## LiOsWO$_6$ (#102)
DFT (r2SCAN) results
energy relative to competing phases: 38 meV per atom

## MnPdAs (#129)
DFT (r2SCAN) results
energy relative to competing phases: 37 meV per atom
total density of states (TDOS) at E$_F$: 0.29 per eV per atom